Computed values

Na₂SnTe₂S (Cmc2₁) was studied in r2SCAN+rVV10, where its mean atomic volume equals 33.7 A^3/atom.

scandium sesquisulfide (Fddd) was studied in DFT (r2SCAN), where its mean atomic volume equals 21.4 A^3/atom.

Mg₆Sc₅Ti₇S₂₄ (P3̄m1) was studied in DFT (r2SCAN), where its mean atomic volume equals 20.5 A^3/atom.

Within DFT (r2SCAN), CaCdSe₂ (P3m1) is found to have a mean atomic volume of 27.7 A^3/atom.

InTaF₈ (R3̄m) was studied in r2SCAN+rVV10, where its mean atomic volume equals 12.6 A^3/atom.

Y2Ru2Al (Immm) was studied in DFT (r2SCAN), where its mean atomic volume equals 20.0 A^3/atom.

Zr₉C (P6₃/mmc) was studied in DFT (r2SCAN), where its mean atomic volume equals 21.7 A^3/atom.

Co₂TaO₆ (P3̄1m) was studied in DFT (r2SCAN), where its mean atomic volume equals 9.4 A^3/atom.